DFT results

formula  space group  case  theory  result  experimental value
Re$_2$Nb$_2$S$_7$Te  Pm, #6  +1.5% [010] uniaxial strain  HSE06+D3  lattice constant a 5.508 Å; unit-cell edge length b 3.251 Å; lattice parameter c 12.85 Å; ρ 6.569 g/cm3; average nearest-neighbor distance 2.407 Å; shortest Re–neighbor distance in the first coordination shell 2.368 Å  -
Ti$_6$CSe$_2$  C2/m, #12  (001) in-plane biaxial strain of -1.2%  r²SCAN  lattice constant a 10.09 Å; unit-cell edge length b 3.264 Å; lattice parameter c 8.023 Å; ρ 5.746 g/cm3; average nearest-neighbor distance 2.316 Å; shortest Ti–neighbor distance in the first coordination shell 2.132 Å  -
argentous oxide  R-3m, #166  (0001) in-plane biaxial strain of +3.6%  r²SCAN  lattice constant a 3.259 Å; lattice parameter c 28.72 Å; ρ 8.737 g/cm3; average nearest-neighbor distance 2.317 Å; shortest O–neighbor distance in the first coordination shell 2.296 Å; longest O bond length in the first coordination shell 2.360 Å  unstrained Ag2O (cubic, Pn-3m): density = 7.143 g/cm³ (289.8 K)
Co2SiGe  Cm  -0.8% uniaxial strain along [001]  r²SCAN  lattice constant a 11.21 Å; unit-cell edge length b 3.686 Å; lattice parameter c 4.792 Å; ρ 7.458 g/cm3; average nearest-neighbor distance 2.335 Å; shortest Si–neighbor distance in the first coordination shell 2.315 Å  -
HfTaNb$_2$S$_8$  C2/m  +1% (100) biaxial strain  r2SCAN+D3(BJ)  lattice constant a 13.13 Å; unit-cell edge length b 3.464 Å; lattice parameter c 12.00 Å; ρ 5.463 g/cm3; average nearest-neighbor distance 2.472 Å; shortest S–neighbor distance in the first coordination shell 2.426 Å  -
PtPdCo$_6$Ti$_8$  P2/m, #10  -  r²SCAN  lattice constant a 7.439 Å; unit-cell edge length b 4.297 Å; lattice parameter c 7.444 Å; ρ 7.683 g/cm3; average nearest-neighbor distance 2.563 Å; β (conventional cell) 109.4 degrees  -
SnGe$_2$Si$_2$  Imm2, #44  +4.5% [100] uniaxial strain  r²SCAN  lattice constant a 4.243 Å; unit-cell edge length b 4.054 Å; lattice parameter c 28.42 Å; ρ 4.350 g/cm3; average nearest-neighbor distance 2.480 Å; shortest Si–neighbor distance in the first coordination shell 2.407 Å  -
MgNi2Te3  P6322  -0.8% biaxial strain in the (0001) plane  r²SCAN  lattice constant a 7.045 Å; lattice parameter c 5.804 Å; ρ 6.983 g/cm3; average nearest-neighbor distance 2.720 Å; shortest Te–neighbor distance in the first coordination shell 2.679 Å; longest Te bond length in the first coordination shell 2.803 Å  -